Calculated properties

| formula | space group | system | functional | remark | substitutional energy [eV] |
|---|---|---|---|---|---|
| FePtCu2 | I-4m2 | Zn substituting for Pt, 1 in 8 | r2SCAN+rVV10 | doubtful: it includes the strain energy of another functional's geometry | 1.03 |
| beta-lead dioxide | No. 136 | Fe atom occupying a Pb lattice site (FePb), 1 in 8 | GAM | doubtful | 0.73 |
| ruthenium aluminum boride Ru4Al3B2 | No. 123 | Ge atom occupying an Al lattice site (GeAl) (next to 2 Al, 4 B and 8 Ru), 1 in 12 | DFT (r2SCAN) | - | 2.54 |
| titanium tantalum niobium nitride Ti2TaNbN4 | No. 139 | S atom occupying a N lattice site (SN) (next to 1 Nb, 1 Ta and 4 Ti), 1 in 20 | TM | doubtful: it includes the strain energy of another functional's geometry | 2.22 |
| Y2Pd9Te | P4/mmm | In substituting for Pd (site 2 of 4), 1 in 36 | PET-OMat-S (machine-learned potential) | - | -0.01 |
| chalcopyrite ZnSnAs2 | I-42d | Si substituting for As, 1 in 16 | hybrid DFT (HSE06) | doubtful: it includes the strain energy of another functional's geometry | 1.79 |
| ZrPtS3Se | P3m1 | Cl substituting for S (site 3 of 3), 1 in 12 | MACE-MPA-0+D3(BJ) (machine-learned potential) | - | -0.54 |
| Ag2 Ba2 F2 Se1 Te1 | No. 99 | S atom occupying a Se lattice site (SSe), 1 in 4 | hybrid DFT (HSE06) | doubtful: it includes the strain energy of another functional's geometry | 0.17 |